Simulation summary

Compound  Symmetry  Theory  Formation energy [eV per atom]
LaLi2I3  R-3m, rhombohedral  DFT (r2SCAN)  -1.30
ScSiH  Cmcm, orthorhombic  DFT (r2SCAN)  -0.64